Computed values

| formula | case | functional | transition-state interatomic distance of the Ge–Ge bond made in the reaction [Å] | TS distance between the Si and Ge atoms that become bonded [Å] | R(Ge-Si) in the transition-state geometry, bond broken [Å] | lower bound on the imaginary frequency of the transition state [cm⁻¹] |
|---|---|---|---|---|---|---|
| bare germanium (001) wafer surface, 2×1 reconstructed | reaction GeH3SiH3(g) → GeH3* + SiH3* (dissociative adsorption; the two halves go to facing atoms of two dimer rows) at whichever two nearby dimer atoms give the lowest path (bare Ge and bare Ge), cell cross-section 2.56 nm² parallel to the surface | r2SCAN+rVV10 | 2.68 | 2.90 | 2.65 | 142 |